Formula & System & Functional & Remark & Result \\
\hline
Ge dangling bond with two Ge and one Si back-bond near the SiO2/Si0.25Ge0.75(001) interface, the Si0.25Ge0.75 relaxed & 0.5 Å into the Si0.25Ge0.75 from interface 2, total charge 0, reaction: Ge• + H2 → Ge-H + H & HISS & one path at one site in one model; the released atom ends up bonded, not free; the same calculation in HSE06 missed its lab check & energy of the transition state with respect to the neutral dangling bond plus free H2 1.18 eV; final-state energy relative to the isolated neutral dangling bond and gas-phase H2 -0.07 eV; ΔE_rxn (separated reactants → separated products) 1.17 eV \\
N DB with two Si back bonds near the Si3N4/GaN interfaces on the polar faces & 3.3 Å into the amorphous Si3N4 from interface 2, the N face, (000-1), of GaN against Si3N4, total charge 0, reaction: N• + H2 → N-H + H & DFT-HSE06 & one path at one site in one model; the released atom ends up bonded, not free; more than one step, with one saddle converged; not checked against measurements & energy of the transition state with respect to the neutral dangling bond plus free H2 0.76 eV \\